Simulation summary

Formula & Symmetry & Functional & Computed least direct gap [eV] \\
\hline
monoclinic AgVNO$_{5}$ & C2/m & r²SCAN+U+rVV10 & 0.91 \\